Formula & Space group & Functional & Bulk modulus [GPa] \\
\hline
Na$_{4}$NbO$_{12}$Ta$_{3}$ & No. 229 & SevenNet-0 (machine-learned potential) & 190 \\